First-principles data

t-ZrO₂, under biaxial strain of +2.4% in the (001) plane by PBEsol => frequency of the lowest Γ-point optical mode (negative values denote imaginary frequencies) 39.73 cm^-1
orthorhombic ScCrH₂ (scandium chromium hydride) (space group Pmmm), +2% [001] uniaxial strain, lateral dimensions fixed by PBEsol => frequency of the lowest Γ-point optical mode (negative values denote imaginary frequencies) 165.1 cm^-1